When orthorhombic bismuth selenide ((001) plane strained biaxially by +1.5%, remaining dimensions unchanged) is calculated with GW (G0W0@r2SCAN) (remark: doubtful: the step to a band edge, which was taken from another method's bands, may not hold here), the theoretical lowest direct band-gap energy E_dir is 1.474 eV. In experiments on unstrained Bi2Se3 (tetradymite, R-3m), the band gap is 0.27 eV (298 K).